Calculations on cubic ordered AlSb0.75As0.25 in P-43m, no. 215 with PBEsol yield a bulk modulus of 57 GPa.
Calculations on orthorhombic Y2Rh4Al3Ga in Amm2, no. 38 with PBEsol yield a bulk modulus of 127 GPa.
With SevenNet-l3i5 (machine-learned potential), we obtain for monoclinic Mg2ZnN2 in C2/m, no. 12 a bulk modulus of 88 GPa.
With PET-MAD-S 1.6+D3(BJ) (machine-learned potential), we obtain for monoclinic In2Ga2STeSe2 in Pm, no. 6 a bulk modulus of 27 GPa.
With HSE12s, we obtain for VAl2 in Cmmm a bulk modulus of 135 GPa.
With PBEsol, we obtain for tetragonal ScMg6Y in P4/mmm, no. 123 a bulk modulus of 43 GPa.
With EAM (force field), we obtain for cubic Ta6NiPt in Pm-3, no. 200 a bulk modulus of 154 GPa.
Calculations on tetragonal Ag2AuIn in P4/mmm, no. 123 with PBEsol yield a bulk modulus of 115 GPa.